First-principles data

LDA run on CsKSiF6 [F-43m] finished: alloy formation enthalpy from the Fm-3m parent compounds K2SiF6 and Cs2SiF6 = 27.27 meV/atom
r²SCAN run on cesium iridium oxide (Cs4IrO4) [C2/m] finished: V/N = 24.9 Å^3/atom
PBEsol run on Hf2ZrRhAu2Al3 [Amm2], (010) facet, 11.6-Å-thick slab finished: work function Φ = 3.81 eV
HSE06 run on YAuBi2, (101) film, about 8 Å thick ({112} on the underlying tetragonal axes) finished: work function Φ = 4.20 eV
PBEsol run on TiPo [P63/mmc], (10-10) facet, 6.4-Å-thick slab finished: average DOS within approximately ±0.2 eV of the Fermi level = 0.995 states/eV per atom
r²SCAN+SOC run on AuSn2 [C2/c], (001) surface, 6.4 Å film (remark: doubtful: it includes the strain energy of another functional's geometry) finished: surface energy = 0.56 J m-2
HSE06 run on MoInO4 [I41md] finished: largest atomic spin magnetic moment = 0.888 μ_B
PBE0 run on Rb2ZrCl2I4 [C2/m], Nb substituting for Zr, 1 in 4 finished: calculated largest spacing between adjacent energy levels near the Fermi level = 2.636 eV, calculated electronic gap between occupied and empty levels = 2.636 eV, total spin magnetic moment of the cell = 1 μ_B, largest atomic spin magnetic moment = 0.705 μ_B
vdW-DF run on Pb2SnSSe2 [Imm2], (100) facet, 8.5-Å-thick slab (remark: doubtful: it includes the strain energy of another functional's geometry) finished: surface energy = 0.32 J m-2
HSE06 run on V9Ir [C2/m], (010) surface, 6.3 Å film finished: calculated electronic band gap = 0.00 eV
GW (G₀W₀@r²SCAN) run on Rb2GeAs2 [Ibam], neutral As vacancy, 30-atom cell finished: calculated largest spacing between adjacent energy levels near the Fermi level = 1.095 eV, calculated electronic gap between occupied and empty levels = 1.095 eV
sX-LDA run on barium strontium zinc phosphide (BaSrZnP2) [Cmc21], (100) facet, 6.4-Å-thick slab finished: calculated electronic band gap = 1.19 eV
SCAN run on wurtzite GaN, Au atom occupying a Ga lattice site, 25% Au substitution (remark: doubtful) finished: total spin magnetic moment of the cell = 0.140 μ_B, largest atomic spin magnetic moment = 0.055 μ_B
HISS run on cobalt nitride (Co2N) [Pnnm], (100) facet, 8.4-Å-thick slab finished: work function Φ = 4.67 eV
TASK run on Li3NbO4 [Pmn21] (remark: doubtful) finished: hole effective mass (harmonic mean over directions) = 3.669 m_0
HSE06 run on yttrium nickel telluride (Y5Ni2Te) [Fmmm], neutral Te interstitial, 32-atom supercell, referenced to the pure elements (remark: doubtful: it includes the strain energy of another functional's geometry) finished: E_f = -1.08 eV
HISS run on Ta8CuN9 [R3m], close pair finished: average DOS within approximately ±0.4 eV of the Fermi level = 0.187 states/eV per atom
PBEsol+SOC run on intermetallic PdNi4Cu4 [I4/mmm] finished: net spin moment = 0.13 μ_B/atom
r²SCAN+D3(BJ) run on delafossite LaCuO2 [R-3m], W substituting for La, 1 in 8 finished: total spin magnetic moment of the cell = 3 μ_B, largest atomic spin magnetic moment = 1.751 μ_B
HSE03 run on TiV5 [Cmmm], (100) surface, 4.3 Å film finished: work function Φ = 4.42 eV
r²SCAN+rVV10 run on Co7Ge3Si [P3m1], Ni atom occupying a Co lattice site (next to 6 Co, 2 Ge and 3 Si), 1-in-21 replacement (remark: doubtful: it includes the strain energy of another functional's geometry) finished: substitution energy = -0.54 eV
HSE06 run on Y3Zn2Si4 [C2/m], neutral Zn-on-Si antisite (next to 1 Si and 2 Zn), 27-atom cell finished: average DOS within approximately ±0.4 eV of the Fermi level = 0.293 states/eV per atom
HSE06 run on cobalt aluminum silicide (Co2AlSi2) [P-3m1], Ge atom occupying a Co lattice site, 1-in-12 replacement finished: average DOS within approximately ±0.4 eV of the Fermi level = 0.145 states/eV per atom
MACE-MPA-0 (machine-learned potential) run on intermetallic TaNb5 [F-43m] finished: compression modulus = 181 GPa